Computed values

Calculations on an extra F atom in amorphous Ta50N32O18 (mean over cells, at the most stable site) with DFT-r2SCAN (remark: a most stable site has a host atom moved to another place, and a lower one may have been missed; a learned potential made the glass) yield a nearest-neighbour distance of F of 2.09 angstrom and a coordination of F of 2.7.